Calculated properties

- alpha-Al<sub>2</sub>O<sub>3</sub>, Au interstitial defect, net magnetization 0 μB (q = +1), 1 μB (q = 0), metastable geometry for q = +1: DD-r2SCAN (remark: one charge is never the lowest (negative U)) mass-weighted displacement ΔQ between charge states +1 and 0 3.80 amu^½ Å, largest atom displacement on changing charge state, +1/0 0.23 angstrom
- m-HfO<sub>2</sub>, Cu interstitial defect, μ<sub>tot</sub>(q = 0) = 1 μB, μ<sub>tot</sub>(q = -1) = 0 μB: r2SCAN (remark: one charge is never the lowest (negative U)) mass-weighted displacement ΔQ between charge states 0 and -1 2.59 amu^½ Å, largest atom displacement on changing charge state, 0/-1 0.16 angstrom
- InGaZnO<sub>4</sub> (space group P2/m), H interstitial defect adjacent to substitutional Li on the Zn site, ordered cations, spin moment of 1 μB in the +1 charge state and 0 μB in the 0 charge state: DD-r2SCAN mass-weighted displacement ΔQ between charge states +1 and 0 2.88 amu^½ Å, largest atom displacement on changing charge state, +1/0 0.16 angstrom
- C (space group Fd-3m), Ru on C's site, net spin 1 μB at charge +1 and 0 μB at charge 0: HISS mass-weighted displacement ΔQ between charge states +1 and 0 0.20 amu^½ Å, largest atom displacement on changing charge state, +1/0 0.02 angstrom
- alpha-quartz SiO<sub>2</sub> (space group P3<sub>2</sub>21), substitutional Au on the Si site, μ<sub>tot</sub>(q = +1) = 2 μB, μ<sub>tot</sub>(q = 0) = 1 μB: DD-r2SCAN mass-weighted displacement ΔQ between charge states +1 and 0 4.95 amu^½ Å, largest atom displacement on changing charge state, +1/0 0.43 angstrom
- 4H-SiC (space group P63mc), B on Si's site next to a vacancy of Si, on the hexagonal site of Si and the hexagonal site of Si, net spin 3 μB at charge -2 and 2 μB at charge -3, in a metastable form at charge -3: HISS (remark: the spin is unsure; the pair isn't bound at some charges) mass-weighted displacement ΔQ between charge states -2 and -3 0.79 amu^½ Å, largest atom displacement on changing charge state, -2/-3 0.07 angstrom
- GaN, Au interstitial defect, net magnetization 0 μB (q = +1), 1 μB (q = 0), metastable geometry for q = +1: HSE06 mass-weighted displacement ΔQ between charge states +1 and 0 5.67 amu^½ Å, largest atom displacement on changing charge state, +1/0 0.62 angstrom
- GaP, substitutional Tc on the Ga site, μ<sub>tot</sub>(q = 0) = 0 μB, μ<sub>tot</sub>(q = -1) = 1 μB: r2SCAN mass-weighted displacement ΔQ between charge states 0 and -1 1.86 amu^½ Å, largest atom displacement on changing charge state, 0/-1 0.13 angstrom
- beta-Si3N4 (space group P63/m), Rh on Si's site, net spin 2 μB at charge -1 and 3 μB at charge -2: r2SCAN mass-weighted displacement ΔQ between charge states -1 and -2 1.84 amu^½ Å, largest atom displacement on changing charge state, -1/-2 0.17 angstrom
- Si, As interstitial defect, μ<sub>tot</sub>(q = +1) = 0 μB, μ<sub>tot</sub>(q = 0) = 1 μB: DD-r2SCAN mass-weighted displacement ΔQ between charge states +1 and 0 7.15 amu^½ Å, largest atom displacement on changing charge state, +1/0 0.67 angstrom
- monoclinic ZrO<sub>2</sub> (space group P2<sub>1</sub>/c), substitutional Re on the Zr site, μ<sub>tot</sub>(q = +2) = 1 μB, μ<sub>tot</sub>(q = +1) = 2 μB: r2SCAN mass-weighted displacement ΔQ between charge states +2 and +1 1.72 amu^½ Å, largest atom displacement on changing charge state, +2/+1 0.09 angstrom
- AlN, vacant Al site adjacent to substitutional Y on the Al site, net magnetization 1 μB (q = -2), 0 μB (q = -3), metastable geometry for q = -2: r2SCAN mass-weighted displacement ΔQ between charge states -2 and -3 2.72 amu^½ Å, largest atom displacement on changing charge state, -2/-3 0.46 angstrom